Simulation summary

| compound | space group | case | functional | remark | result |
|---|---|---|---|---|---|
| BaMgS2 | Pmmn | holes | HSE06 with spin–orbit coupling | - | Seebeck coefficient at 600 K and a carrier concentration of 1e+18 cm⁻³ 681 uV/K; Seebeck coefficient at 600 K and a carrier concentration of 1e+19 cm⁻³ 485 uV/K; Seebeck coefficient at 600 K and a carrier concentration of 1e+20 cm⁻³ 307 uV/K; Seebeck coefficient at 600 K and a carrier concentration of 1e+21 cm⁻³ 170 uV/K |
| CsH2PO3 | P21/c, No. 14 | - | r2SCAN meta-GGA | - | heat capacity per unit mass at constant volume and 298 K 0.467 J/(g K) |
| Cu2SiSe3 | Cmc21 | - | r2SCAN meta-GGA | - | Cu root mean square displacement (1D RMSD) at 0 K 0.053 angstrom; Si root mean square displacement (1D RMSD) at 0 K 0.049 angstrom; Se root mean square displacement (1D RMSD) at 0 K 0.042 angstrom |
| CoGeB2O6 | R-3, No. 148 | - | r2SCAN+U | - | maximum phonon frequency 1400 1/cm; maximum longitudinal phonon frequency at the Gamma point 1400 1/cm; arithmetic mean of the phonon frequencies 564 1/cm; Debye temperature θD from the average phonon frequency 1082 K; largest phonon band gap 268 1/cm; zero-point vibrational energy (ZPVE) 104.9 meV/atom |
| HfSeS | P3m1, No. 156 | for T = 300 K | r2SCAN+rVV10 | - | median speed of heat-carrying phonons along the highest-κ direction 2.2 km/s; median relaxation time τ of the heat carriers in the direction of maximum thermal conductivity 19 ps |
| Mn2CaP2 | I4/mmm, No. 139 | - | r2SCAN meta-GGA | has imaginary modes | minimum phonon frequency (negative if imaginary) -14 1/cm |
| VTi3C4 | Cmmm, No. 65 | - | r2SCAN meta-GGA | - | electrical resistivity at 300 K 25.0 μΩ·cm |
| RbVH2P2O6 | Cmc21, No. 36 | - | r2SCAN+U and HSE06 | - | total (electronic + ionic) dielectric constant 6.3 |
| MnCu2GeSe4 | Pmn21, No. 31 | - | r2SCAN meta-GGA | may be too low, without LO-TO splitting | maximum phonon frequency 278 1/cm |
| Ni2SrF6 | P-31m, No. 162 | - | r2SCAN+U | - | heat capacity per unit mass at constant volume and 298 K 0.605 J/(g K) |
| Ca11Si4O18S | I4/mmm, No. 139 | mobile electrons | HSE06 with spin–orbit coupling | - | Seebeck coefficient at 300 K and a carrier concentration of 1e+18 cm⁻³ -389 uV/K; Seebeck coefficient at 300 K and a carrier concentration of 1e+19 cm⁻³ -200 uV/K; Seebeck coefficient at 300 K and a carrier concentration of 1e+20 cm⁻³ -63 uV/K |
| SrLa3Mn3CrO12 | R3 | - | r2SCAN+U | without LO-TO splitting | highest Γ-point phonon frequency 727 1/cm |